Calculated properties

* NiPdSi (space group Pnma): r2SCAN B0 203 GPa
* TiPO3F3 (space group P-1), no spin: r²SCAN+rVV10 B0 35 GPa
* LiYSi (lithium yttrium silicide) (space group P-62m), non-spin-polarized: r2SCAN B0 65 GPa
* SrMg(BF4)F3 (space group P2_1/m): r²SCAN+rVV10 B0 74 GPa
* VWC (space group P3m1): r2SCAN B0 286 GPa
* Li2(N3)Cl (space group Pmn2_1): PBE B0 14 GPa
* ThSiF8 (space group Amm2): r²SCAN+rVV10 B0 52 GPa
* PbMgGe2O6 (space group P-3): r²SCAN+rVV10 B0 64 GPa